Simulation summary

BrLaSe (P21/c); r2SCAN+rVV10; formation energy -2.31 eV/atom
Th2O(PO4)2 (Cmce); a photodiode's simulation (drift-diffusion, with HSE06's gap and AMSET on r2SCAN's bands); bandwidth-efficiency product 0.00 GHz; quantum efficiency at 248 nm 0.00 %